## (BF3)(PF3) [P1]
HSE06 hybrid DFT results
calculated direct band gap: 7.72 eV

## Li$_{3}$SrTa$_{4}$O$_{12}$ [Im$\bar{3}$]
r²SCAN+rVV10 results
bulk modulus K: 152 GPa

## Al$_{2}$Ti$_{2}$GeO$_{9}$ [C2/c]
HSEsol results
calculated direct band gap: 4.64 eV
ρ: 4.66 g cm⁻³
decomposition energy (negative if stable): 39 meV per atom

## LuHf$_{7}$NiRh$_{4}$Ir$_{3}$Bi$_{8}$ [R3m]
r²SCAN+rVV10 results
average volume per atom: 21 Å3/atom

## Li$_{4}$CuZnSi$_{2}$ [P$\bar{4}$m2], wavelength: 633, thickness: 10
DFT (PBEsol) results
CIELAB red–green component: -9
CIELAB yellow-blue coordinate b*: -14
CIE 1976 a,b chroma: 17
solar absorptance of a flat surface: 44 %
daylight transmittance at a film thickness of 10 nm: 46 %
width of the hyperbolic energy window: 0.00 eV

## Ho6IrO12 [R-3], (0001) surface
r2SCAN meta-GGA results
surface energy σ: 1.0 J/m^2

## Pb2FeRuO6 [R3]
HSE06 hybrid DFT results
total magnetic moment per atom: 0.0 μ_B/atom

## BeS2 [Pa-3]
r2SCAN meta-GGA results
average volume per atom: 14 Å3/atom

## Pb$_{3}$Hf$_{2}$O$_{9}$F$_{2}$ [C2/c]
r²SCAN+rVV10 results
average volume per atom: 14 Å3/atom

## Ca$_{3}$SnTe$_{4}$ [R$\bar{3}$m]
QSGW results
calculated energy band gap: 2.4 eV

## Zn$_{4}$SiO$_{6}$ [P3], carriers: electrons
PBEsol, with HSE06's band energies results
share of electron resistivity from LA and TA phonon scattering (nearest 5%): 5 %
HSE06 electron DOS effective mass: 0.35 m0

## Nb6PtAl [Pm-3]
r2SCAN meta-GGA results
ρ: 9.34 g cm⁻³
decomposition energy (negative if stable): 16 meV per atom
cohesive energy (E$_{coh}$): 6.34 eV atom⁻¹
N(E$_{F}$): 1.33 per eV per atom

## Lu3Ga2Al3O12 [Ia-3d]
r²SCANh, of the electrons alone, at long wavelengths results
index of refraction: 1.865
birefringence Δn: 0.000

## ordered BeGe$_{0.5}$Si$_{0.5}$As$_{2}$ [I$\bar{4}$]
HSE06 hybrid DFT results
calculated energy band gap: 1.2 eV

## Zr$_{9}$O$_{2}$N$_{4}$ [P$\bar{3}$c1]
r2SCAN meta-GGA results
total magnetic moment per atom: 0.0 μ_B/atom

## ordered CdSe$_{0.25}$S$_{0.75}$ [I$\bar{4}$2m]
r2SCAN meta-GGA results
energy of the next band above the CBM at the same k-point, relative to the CBM: 2.38 eV
minimum splitting between the top two valence bands near the VBM: 0.00 eV
m$_{h}$* along the lightest direction: 0.87 m0
maximum eigenvalue of the hole effective-mass tensor: 0.88 m0
absolute VBM offset between spin channels: 0.00 eV
vertical energy spacing from the valence band edge to the next band below: 0.00 eV

## Ca$_{2}$GeN$_{2}$ [P4$_{2}$/mbc]
r2SCAN meta-GGA results
ρ: 3.85 g cm⁻³
decomposition energy (negative if stable): -40 meV per atom
cohesive energy (E$_{coh}$): 4.49 eV atom⁻¹
N(E$_{F}$): 0.06 per eV per atom

## WNiB$_{2}$ [Pmma]
Meep, on r²SCAN results
photomask dense-line image contrast: 96.7 %
mask-induced best-focus difference between two pitches: 5.4 nm

## BeNbTe [Cmcm]
r²SCAN+rVV10 results
ρ: 6.74 g cm⁻³
decomposition energy (negative if stable): 34 meV per atom
cohesive energy (E$_{coh}$): 4.79 eV atom⁻¹
N(E$_{F}$): 0.55 per eV per atom

## Na$_{7}$SrMgPd [P4mm]
r2SCAN meta-GGA results
modulus of elasticity in shear: 6 GPa
modulus of elasticity in tension: 16 GPa

## Ir$_{3}$Si$_{5}$ [P$\bar{4}$n2]
DFT (PBEsol) results
average volume per atom: 14 Å3/atom

## CaAuSi$_{3}$(213) slab [I4mm]
r2SCAN meta-GGA results
surface energy σ: 0.8 J/m^2

## Sc$_{5}$Si$_{3}$N [P6$_{3}$/mcm]
r2SCAN meta-GGA results
daylight transmittance at a film thickness of 10 nm: 28 %
plasmonic quality factor −ε$_{1}$/ε$_{2}$ at 633 nm: 0.00
reflectance (633 nm): 50 %
polarization-dependent reflectance difference (633 nm): 4 points
imaginary part of the interband dielectric function averaged over 800–2500 nm: 26.8
mean absorption cross section per unit volume of a small sphere in water at wavelengths from 700 to 1350 nm: 5.3 μm² per μm³

## RbPrZnS$_{3}$(100) slab [Pnma]
r²SCAN+rVV10 results
surface energy σ: 0.7 J/m^2